Simulation summary

[r2SCAN meta-GGA] InNb₃Ti₄ [P4/mmm, tetragonal]: largest spin moment within a sphere = 0.74 μB
[r2SCAN meta-GGA] Pt₁₀LaCaSb₂ [R3̄, rhombohedral]: mean Bader basin volume (Ca) = 13.0 Å³, mean Bader basin volume (La) = 18.8 Å³, mean Bader basin volume (Pt) = 19.3 Å³, mean Bader basin volume (Sb) = 17.8 Å³
[r2SCAN meta-GGA] PtNiCoV [Pmmm, orthorhombic]: absorption of a small sphere in water (400 to 700 nm) = 7.9 μm²/μm³, absorption of a small sphere in water (700 to 1350 nm) = 2.5 μm²/μm³
[r2SCAN meta-GGA] LaRhN3 [Cmmm]: electrons per atom (filled shells, N 2p) = 3.5, band centre from the Fermi level (filled shells, N 2p) = -5.23 eV
[r2SCAN meta-GGA] Bi₂CdMgCs₂ [P4̄m2, tetragonal]: r2SCAN gap without the coupling = 0.28 eV
[r2SCAN meta-GGA] GaMg₃Sc₄ [P4/mmm, tetragonal]: plasma frequency = 2.66 eV, rms Fermi velocity = 2.92 ×10⁵ m/s, resistivity times mean free path = 22.8 ×10⁻¹⁶ Ω m², lowest plasma frequency = 2.33 eV, highest plasma frequency = 2.82 eV, resistivity times mean free path along best axis = 20.5 ×10⁻¹⁶ Ω m²
[r2SCAN meta-GGA] AcHSe [P6₃/mmc, hexagonal]: mean electron mass = 0.37 m_e
[r2SCAN meta-GGA] Ca2HgSn [Fm-3m]: bulk over shear modulus = 1.28, longitudinal sound speed = 3.70 km/s, transverse sound speed = 2.29 km/s, mean sound speed = 2.53 km/s, Debye temperature = 248 K, minimum lattice thermal conductivity = 0.50 W/(m K)
[r2SCAN+rVV10] HfPbBr₆ [C2/m, monoclinic]: electron mass within layers = 1.0 m_e, electron density of states mass = 4.5 m_e, effective density of conduction states at 300 K = 2.4e+20 per cm³, distance to the next conduction band = 0.05 eV, hole mass = 0.72 m_e, hole mass within layers = 0.50 m_e
[r2SCAN+rVV10] PbRbCl₃ [R3̄, rhombohedral]: nearest neighbours (Pb–Cl) = 2.86 Å, nearest neighbours (Rb–Cl) = 3.20 Å
[r2SCAN meta-GGA] Np₂Sr₂O₇ [P2₁/m, monoclinic]: energy of formation = -3.41 eV/atom
[r2SCAN meta-GGA] tetragonal RbH₂PO₄: field gradient Vzz (Rb) = -3.01 ×10²¹ V/m², field gradient's asymmetry (Rb) = 0.00, quadrupole coupling size (Rb) = 9.72 MHz, highest NQR line (Rb) = 4.86 MHz, field gradient Vzz (H) = 0.48 ×10²¹ V/m², field gradient's asymmetry (H) = 0.13